First-principles data

Calculations on HfRuIrAl (F4̄3m) with DFT-r2SCAN (remark: without LO-TO splitting) yield a highest zone-center phonon of 283 cm-1.

With DFT-r2SCAN, we obtain for chalcopyrite MgSiAs2 (I-42d) (remark: without LO-TO splitting) a highest zone-center phonon of 393 cm-1.